Calculated properties

According to ωB97M-V//ωB97X-D3(BJ), the gas-phase dissociation InMe2(AsH3)⁺ → InMe2⁺ + AsH3 (remark: not checked against measurements) has a dissociation energy at 0 K of 0.68 eV.